DFT results

PET-MAD-S 1.6 (machine-learned potential) gives Al2 Ga4 N5 Sb1 (Pm) a softest optical mode frequency at q = 0 (negative if unstable) of 76.90 cm^-1.
MACE-MPA-0 (machine-learned potential) gives O8 S1 Te3 Y8 (P4/mmm) a softest optical mode frequency at q = 0 (negative if unstable) of -47.90 cm^-1.
Stillinger-Weber (force field) predicts that wurtzite GaN (P63mc) (+3% biaxial strain in the (11-20) plane, other dimensions held) has a softest optical mode frequency at q = 0 (negative if unstable) of 169.7 cm^-1.
PBE gives Al3 Cr1 (Pm-3m) a softest optical mode frequency at q = 0 (negative if unstable) of 221.0 cm^-1.
PBEsol predicts that a 2D sheet of Mo1 S2 (uniaxially strained in-plane by +1.6%, normal to a shortest lattice vector, remaining dimensions unchanged) has a softest optical mode frequency at q = 0 (negative if unstable) of 282.8 cm^-1.
MACE-MPA-0 (machine-learned potential) gives CaSrHf2O6 (P4/mmm) a softest optical mode frequency at q = 0 (negative if unstable) of -134.6 cm^-1.
PET-OMat-S (machine-learned potential) predicts that N3 Sc2 Y1 (I4/mmm) has a softest optical mode frequency at q = 0 (negative if unstable) of 110.0 cm^-1.
PBE gives CdO (Fm-3m) (+1.6% uniaxial strain along [110]) a softest optical mode frequency at q = 0 (negative if unstable) of 215.2 cm^-1.
LDA predicts that L12 Fe$_3$Ge has a softest optical mode frequency at q = 0 (negative if unstable) of 171.3 cm^-1.
r2SCAN+D3(BJ)-ATM gives antifluorite Rb$_2$Se a softest optical mode frequency at q = 0 (negative if unstable) of 78.57 cm^-1, a mean clamped-ion dielectric constant of 3.110, a static refractive index n(0) averaged over directions of 1.764 and a birefringence Δn (n$_e$ − n$_o$) of 0.000.
LDA gives ordered GaP$_{0.75}$As$_{0.25}$ (P-4m2) (-2.4% (001) biaxial strain, out-of-plane dimension fixed) a softest optical mode frequency at q = 0 (negative if unstable) of 69.48 cm^-1.
PBEsol gives Al2 Cu1 (P-3m1) (+2% (0001) biaxial strain, out-of-plane dimension fixed) a softest optical mode frequency at q = 0 (negative if unstable) of 153.6 cm^-1.